DFT results

formula & symmetry & method & Fermi-level density of states [per eV per atom] \\
\hline
AgLa$_{2}$Si & P2$_{1}$/m & DFT-r2SCAN & 0.60 \\
NiCu3 & Fm-3m & DFT-r2SCAN & 0.42 \\